Simulation summary

Calculations on S_{O} in monoclinic HfO2 (charge -1, spin 1/2, on the O site with 3 Hf at a mean 2.08 Å, about C1 symmetry, nucleus: Hf with 6 O at 2.14 to 2.26 Å and 1 S at 2.39 Å, with the most spin) with HSE06 hybrid DFT (remark: hardly checked against measurements for such a metal; the orbital term is left out, and may be large; the isotropic part lacks core polarization) yield an isotropic component of the ¹⁷⁷Hf hyperfine tensor of -26.5 MHz and an axial part (A∥ − A_iso)/2 of the ¹⁷⁷Hf hyperfine tensor of 6.30 MHz.